Simulation summary

α-cristobalite SiO2(101) surface with 4.9 single silanol groups per nm², Mo atom (in Cl3HMoS; bonded to 3 Cl and S, and to O of the surface) of the adsorbed product of the step O-MoCl4* + H2S → O-MoCl3(SH)* + HCl (earlier: MoCl5 binds at O-H and loses Cl as HCl), coverage = 0.61/nm2 | r2SCAN ΔSCF on r2SCAN+rVV10 geometries (remark: not checked against measurements; the product may have lower forms; about the mean of a spin-split line; functionals disagree widely; less sure for a transition metal in a compound) | initial-state part of the Mo 3d5/2 shift (relative to Mo bonded to 6 C in gaseous hexacarbonylmolybdenum): 3.94 eV
wurtzite ZnO in P63mc, interstitial Co | HSE06 hybrid DFT (remark: a lower state may be missing; less sure for a partly filled d or f shell; the host's gap may be too narrow; this method missed its lab check) | double donor level (2+/+) above E_v: 2.36 eV | double donor level (2+/+) below E_c: 0.19 eV